DFT results

At the r2SCAN level, a (100)-oriented slab of BaYb2NiO5 (~7 Å thick, outermost Ni replaced by Co) (remark: 4f levels left out) shows an electron affinity of 1.80 eV.
According to HSE12s, the (010) surface of SrTaF7 (P21/m) (t_film = 10.8 Å) has an electron affinity of 3.42 eV.
According to LDA, the (110) surface of ZrSnS4 (Imma) (7.7 Å film) has an electron affinity of 5.59 eV.
At the vdW-DF2 level, the (110) surface of Ni2Ge3O8 (C2/m) (4.9 Å film) shows an electron affinity of 5.82 eV.
According to r2SCAN, the (110) surface of B4CO4 (I-4) (t_film = 12.1 Å) has an electron affinity of 2.45 eV.
According to rev-vdW-DF2, a two-dimensional (2D) nanosheet of HfZrTi2S8 (C2/m) (number of layers: 2) has an electron affinity of 5.85 eV.
According to vdW-DF-cx, a two-dimensional (2D) nanosheet of PtTeCl2 (P-1) (1L) has an electron affinity of 5.42 eV.
At the HSE06+D3 level, a two-dimensional (2D) nanosheet of HfZrS2Se2 (P21/m) (number of layers: 2) (remark: doubtful: the k-points may have missed a band edge, or a crossing of bands) shows an electron affinity of 5.01 eV.
At the PBEsol+D3 level, the (110) surface of BeH2 (I-42d) (5.6 Å film) shows an electron affinity of 3.77 eV.
According to HSE06, the (010) surface of SnPtO4 (Cmmm) (13.2 Å film) has an electron affinity of 6.49 eV.
According to TASK, a two-dimensional (2D) nanosheet of BaSe2O5 (C2/c) (1L) has an electron affinity of 2.26 eV.
According to PBEsol, a two-dimensional (2D) nanosheet of WSTe has an electron affinity of 3.71 eV.
At the r2SCAN level, the (110) surface of YbVO4 (I41/amd) (t_film = 9.9 Å) (remark: doubtful; 4f levels left out) shows an electron affinity of 5.00 eV.
According to r2SCAN, the (11-20) surface of KZnP (P63/mmc) (t_film = 10.1 Å) has an electron affinity of 2.37 eV.
According to PBEsol, the (100) surface of Ga2AlAs3 (C2) (t_film = 18.0 Å) has an electron affinity of 4.21 eV.
At the LDA level, the (010) surface of SrMgH4 (Cmc21) (t_film = 19.9 Å) shows an electron affinity of 2.43 eV.
According to GAM, the (010) surface of SrYAuSe3 (P21/m) (t_film = 10.2 Å) has an electron affinity of 3.85 eV.
At the PBEsol level, the (11-20) surface of PbCdSnS3 (P3m1) (t_film = 6.0 Å) shows an electron affinity of 4.27 eV.
According to r2SCAN, the (110) surface of Cs2ThH2S4 (P-1) (t_film = 6.5 Å) has an electron affinity of 1.89 eV.
According to HSE06, the (100) surface of Cs2CuMnCl6 (I4/mmm) (t_film = 10.8 Å) has an electron affinity of 5.81 eV.
At the HSE06 level, the (100) surface of FeF2 (C2/m) (7.7 Å film) (remark: not the ground state; doubtful) shows an electron affinity of 4.26 eV.
According to LDA, the (11-20) surface of MgYAlGe2 (P3m1) (8.5 Å film) has an electron affinity of 3.89 eV.
According to rev-vdW-DF2, the (010) surface of Ge5S2Se2Te (Cm) (t_film = 5.9 Å) has an electron affinity of 4.01 eV.
At the PBEsol level, the (010) surface of In5Cl3I2 (C2/m) (t_film = 4.8 Å) shows an electron affinity of 2.67 eV.